high-temperature clinoenstatite (MgSiO3) (C2/c), holes / HSE06+SOC / absolute Seebeck coefficient S(T = 300 K) at doping level N = 1e+18 cm⁻³: 672 uV/K / absolute Seebeck coefficient S(T = 300 K) at doping level N = 1e+19 cm⁻³: 474 uV/K / absolute Seebeck coefficient S(T = 300 K) at doping level N = 1e+20 cm⁻³: 278 uV/K / absolute Seebeck coefficient S(T = 300 K) at doping level N = 1e+21 cm⁻³: 106 uV/K
monoclinic Hf3Ba2O8 (C2/m, No. 12), conduction electrons / r2SCAN+SOC / absolute Seebeck coefficient S(T = 300 K) at doping level N = 1e+18 cm⁻³: -524 uV/K / absolute Seebeck coefficient S(T = 300 K) at doping level N = 1e+19 cm⁻³: -331 uV/K / absolute Seebeck coefficient S(T = 300 K) at doping level N = 1e+20 cm⁻³: -174 uV/K / absolute Seebeck coefficient S(T = 300 K) at doping level N = 1e+21 cm⁻³: -66 uV/K
hexagonal BaZnCO3F2 (P63/m, No. 176), hole transport / r2SCAN+SOC (remark: The holes are so heavy that they may hop rather than move in bands, which the calculation assumes) / absolute Seebeck coefficient S(T = 300 K) at doping level N = 1e+18 cm⁻³: 866 uV/K / absolute Seebeck coefficient S(T = 300 K) at doping level N = 1e+19 cm⁻³: 668 uV/K / absolute Seebeck coefficient S(T = 300 K) at doping level N = 1e+20 cm⁻³: 469 uV/K / absolute Seebeck coefficient S(T = 300 K) at doping level N = 1e+21 cm⁻³: 267 uV/K
BaTaO2N (P4/mmm), electrons / HSE06+SOC / absolute Seebeck coefficient S(T = 300 K) at doping level N = 1e+18 cm⁻³: -413 uV/K / absolute Seebeck coefficient S(T = 300 K) at doping level N = 1e+19 cm⁻³: -234 uV/K / absolute Seebeck coefficient S(T = 300 K) at doping level N = 1e+20 cm⁻³: -108 uV/K / absolute Seebeck coefficient S(T = 300 K) at doping level N = 1e+21 cm⁻³: -41 uV/K
InGaAlSb3 (Imm2), electrons / r2SCAN+SOC (remark: The undoped crystal's own electrons and holes change the coefficient by 10 μV/K or more up to 10¹⁸ per cm³ at 900 K, and the second set's often at heavier doping and lower temperature too. Those values hang on the gap, and on giving electrons and holes the same relaxation time. r2SCAN usually makes a gap too narrow. HSE06 gives these bands a gap of 0.72 eV) / absolute Seebeck coefficient S(T = 300 K) at doping level N = 1e+18 cm⁻³: -149 uV/K / absolute Seebeck coefficient S(T = 300 K) at doping level N = 1e+19 cm⁻³: -118 uV/K / absolute Seebeck coefficient S(T = 300 K) at doping level N = 1e+20 cm⁻³: -96 uV/K
triclinic GaInZnTeS3 (P1, No. 1), hole transport / r2SCAN+SOC / absolute Seebeck coefficient S(T = 300 K) at doping level N = 1e+18 cm⁻³: 559 uV/K / absolute Seebeck coefficient S(T = 300 K) at doping level N = 1e+19 cm⁻³: 365 uV/K / absolute Seebeck coefficient S(T = 300 K) at doping level N = 1e+20 cm⁻³: 200 uV/K / absolute Seebeck coefficient S(T = 300 K) at doping level N = 1e+21 cm⁻³: 78 uV/K
AlTaO4 (C2/m), electrons / HSE06+SOC / absolute Seebeck coefficient S(T = 300 K) at doping level N = 1e+18 cm⁻³: -613 uV/K / absolute Seebeck coefficient S(T = 300 K) at doping level N = 1e+19 cm⁻³: -416 uV/K / absolute Seebeck coefficient S(T = 300 K) at doping level N = 1e+20 cm⁻³: -224 uV/K / absolute Seebeck coefficient S(T = 300 K) at doping level N = 1e+21 cm⁻³: -65 uV/K
B2AsP (I-42d), holes / HSE06+SOC / absolute Seebeck coefficient S(T = 300 K) at doping level N = 1e+18 cm⁻³: 462 uV/K / absolute Seebeck coefficient S(T = 300 K) at doping level N = 1e+19 cm⁻³: 272 uV/K / absolute Seebeck coefficient S(T = 300 K) at doping level N = 1e+20 cm⁻³: 121 uV/K / absolute Seebeck coefficient S(T = 300 K) at doping level N = 1e+21 cm⁻³: 36 uV/K